Compound  Symmetry  Functional  Result
LiNb₂B₆  #191  r2SCAN meta-GGA  interband ε_2 at 0.5 eV 28; interband ε_2 at 0.75 eV 25; interband ε_2 at 1 eV 25; interband ε_2 at 1.25 eV 22; interband ε_2 at 1.5 eV 22; interband ε_2 at 2 eV 22
BaNi₂Ge₂  #139  r2SCAN meta-GGA  interband ε_2 at 0.5 eV 13; interband ε_2 at 0.75 eV 16; interband ε_2 at 1 eV 18; interband ε_2 at 1.25 eV 26; interband ε_2 at 1.5 eV 21; interband ε_2 at 2 eV 8.3
La₂Pd₂Zn  #127  r2SCAN meta-GGA  interband ε_2 at 3 eV 10; interband ε_2 at 5 eV 7.0
Hf2ZrSb  Cmcm  r2SCAN meta-GGA  interband ε_2 at 0.5 eV 56; interband ε_2 at 0.75 eV 37; interband ε_2 at 1 eV 28; interband ε_2 at 1.25 eV 25; interband ε_2 at 1.5 eV 23; interband ε_2 at 2 eV 16
Co₂RhSe₆  #12  r2SCAN meta-GGA  interband ε_2 at 0.5 eV 21; interband ε_2 at 0.75 eV 16; interband ε_2 at 1 eV 22; interband ε_2 at 1.25 eV 15; interband ε_2 at 1.5 eV 17; interband ε_2 at 2 eV 25
ordered Ba₀.₅Sr₀.₅Sn₃  #166  r2SCAN meta-GGA  interband ε_2 at 0.5 eV 109; interband ε_2 at 0.75 eV 61; interband ε_2 at 1 eV 44; interband ε_2 at 1.25 eV 35; interband ε_2 at 1.5 eV 28; interband ε_2 at 2 eV 24
Sc₂Rh₅AuB₂  #127  r2SCAN meta-GGA  interband ε_2 at 0.5 eV 50; interband ε_2 at 0.75 eV 21; interband ε_2 at 1 eV 18; interband ε_2 at 1.25 eV 21; interband ε_2 at 1.5 eV 30; interband ε_2 at 2 eV 24
Ba2Mg3AuSn4  P-4m2  r2SCAN meta-GGA  interband ε_2 at 3 eV 14; interband ε_2 at 5 eV 5.0
Sc₄Mg₃Al  #166  r2SCAN meta-GGA  interband ε_2 at 3 eV 7.8; interband ε_2 at 5 eV 8.0
YRhSi  Pnma  r2SCAN meta-GGA  interband ε_2 at 0.5 eV 33; interband ε_2 at 0.75 eV 33; interband ε_2 at 1 eV 32; interband ε_2 at 1.25 eV 22; interband ε_2 at 1.5 eV 18; interband ε_2 at 2 eV 14
ScZrPtCu  F-43m  r2SCAN meta-GGA  interband ε_2 at 3 eV 6.5; interband ε_2 at 5 eV 11
Sr₃Ga₂Ge₄  #12  r2SCAN meta-GGA  interband ε_2 at 0.5 eV 26; interband ε_2 at 0.75 eV 13; interband ε_2 at 1 eV 8.3; interband ε_2 at 1.25 eV 7.3; interband ε_2 at 1.5 eV 7.9; interband ε_2 at 2 eV 11